DFT results

Compound, Symmetry, Case, Functional, Remark, Result
Mo(110) with an adatom, -, "reaction Mo(acac)3* → Mo(acac)3(g) at the added Mo atom (originally bonded to 4 Mo), 1.75 nm² cell", r2SCAN+rVV10, not checked against measurements; a state may be metastable, energy to desorb the etch product 7.63 eV
subsurface carbon occupying an interstitial position in Nb(110), -, "areal carbon concentration 1.6 nm⁻², lowest-energy configuration with the atom 2.15–4.3 Å below the surface", rev-vdW-DF2, -, "lowest of the three vibrational frequencies of C (host atoms fixed) 528 cm-1; C vibrational frequency (second highest of three modes, frozen lattice) 534 cm-1; vibrational wavenumber of C in the frozen host (highest of its three modes) 752 cm-1"
amorphous InGaZnO4, -, "O atom (bonded to 1 In and 2 Ga; 2.32 Å from the defect) at interstitial H (charge +1; as a hydroxyl; nearest metals Zn at 2.5 Å, Ga at 2.5 Å, In at 2.6 Å, In at 3.4 Å and In at 3.4 Å)", HSE06 on r2SCAN geometries, such values missed their lab check; a learned potential made the glass, ¹⁷O QCC (C_Q) 6.71 MHz
unimolecular gas-phase decomposition of Si(NH3) to Si + NH3, -, -, CCSD(T)//ωB97X-D3(BJ), not checked against measurements, bond dissociation energy at 0 K 0.92 eV
low-density a-SiO2, -, "reaction Si-O + H2O → Si-OH + H-O of one molecule with one Si-O bond, single typical site: bond length 1.61 Å, Si under attack with 4 O neighbors, departing O with 2 Si neighbors and a bond angle of 146°", r2SCAN+rVV10, this method missed its lab check on reaction energies; the glass is a bond-switching model, "energy change on reaction, starting from the free gas and the gas-free glass (negative when favoured) 0.34 eV"
polar orthorhombic (Pca21) HfO2 with Nd on 12.5% of the cation sites and compensating vacancies on 3.12% of the O sites, -, "fully relaxed, single Hf28Nd4O62 SQS", DFT-HSE06, not checked against measurements; the polar phase is strongly distorted, BH 185 GPa; shear modulus G (VRH) 89 GPa
gaseous InH3(PH3), -, name: trihydrido(phosphine)indium, binary-encounter-Bethe (BEB) theory on Hartree-Fock orbitals with an ωB97M-V threshold, not checked against measurements, electron collisional ionisation rate coefficient in a Maxwellian plasma with kT_e = 2 eV 4.1e-16 m³/s; electron collisional ionisation rate coefficient in a Maxwellian plasma with kT_e = 3 eV 3e-15 m³/s; electron collisional ionisation rate coefficient in a Maxwellian plasma with kT_e = 5 eV 1.8e-14 m³/s; electron collisional ionisation rate coefficient in a Maxwellian plasma with kT_e = 10 eV 8.1e-14 m³/s
β-Si3N4, P63/m, "O on N's site next to a vacancy of N, charge -1, spin 1/2, on the N site with 3 Si at a mean 1.73 Å and the N site with 3 Si at a mean 1.74 Å, about Cs symmetry, nucleus: N with 3 Si at 1.68 to 1.73 Å, 3.23 Å from the atom with the most spin, mean of 2 alike", r2SCAN on HSE06 geometries, in a test radical the isotropic part was over 25% off the all-electron value, a_iso(¹⁴N) 1.69 MHz; ¹⁴N anisotropic hyperfine constant b (A∥ = a + 2b) 0.26 MHz